Formula; Case; Method; Remark; log10 of the barrier-crossing rate in s⁻¹ per vacant site from the gas phase at 100 °C and 1 Torr; log10 of the barrier-crossing rate in s⁻¹ per vacant site from the gas phase at 200 °C and 1 Torr; log10 of the barrier-crossing rate in s⁻¹ per vacant site from the gas phase at 300 °C and 1 Torr; log10 of the barrier-crossing rate in s⁻¹ per vacant site from the gas phase at 400 °C and 1 Torr; Decadic logarithm of the unimolecular rate constant (s⁻¹) for reaction of the adsorbed complex at 100 °C; Decadic logarithm of the unimolecular rate constant (s⁻¹) for reaction of the adsorbed complex at 200 °C
low-cristobalite SiO₂(101) carrying 4.9 single (Q³) SiOH groups per 100 Å²; "reaction O-B(OiPr)2* + H2O → O-B(OH)(OiPr)* + iPrOH (co-reactant's ligand exchange; following O-H* + B(OiPr)3 → O-B(OiPr)2* + iPrOH; the grafted B is bonded to one O of the surface), slab area 1.63 nm² per cell"; transition-state theory on HSE06-D3(BJ)//r²SCAN+rVV10 with a CCSD(T) cluster correction; "r2SCAN+rVV10 missed its lab check on barriers; the products lie above the transition state"; -2.6; -2.0; -1.6; -1.3; 1.5; 3.6